compound & symmetry & method & electron effective mass [electron masses] \\
\hline
NaGaIn$_{2}$Cl$_{6}$ & R-3 & DFT-HSE06 & 0.67 \\
Cu$_{4}$Zn$_{2}$SiGeS$_{8}$ & Pm & DFT-PBEsol & 0.20 \\